tetragonal U$_2$Co$_2$In (space group P4/mbm), (100) slab, film 14.6 angstroms in thickness by DFT-LDA (remark: doubtful: it includes the strain energy of another functional's geometry) → surface energy 2.00 J/m²
tetragonal InGaAs$_2$ (space group P$\bar{4}$m2), (100) slab, film 6.2 angstroms in thickness by GGA-PBEsol → surface energy 0.64 J/m²
tetragonal AuAg$_5$ (space group P4/mmm), (110) slab, film 6.1 angstroms in thickness by r²SCAN → surface energy 1.04 J/m²
trigonal Mg$_2$ScPd$_2$ (space group P$\bar{3}$m1), (10$\bar{1}$1) slab, film 12.7 angstroms in thickness by GGA-PBEsol → surface energy 1.15 J/m²